Simulation summary

the exchange reaction TaH(CH₃O)₄(g) + AlH₃(g) → TaH₂(CH₃O)₃(g) + AlH₂(CH₃O)(g) was studied in ωB97X-D3(BJ), where its Ta-H distance (new bond in the first product) equals 1.79 Å, its Ta-H Mayer bond order (new bond in the first product) equals 0.98, its Hirshfeld charge on the Ta in the first product equals 0.70 e, its Al-O distance (new bond in the second product) equals 1.69 Å, its Al-O Mayer bond order (new bond in the second product) equals 1.17 and its Hirshfeld charge on the Al in the second product equals 0.56 e.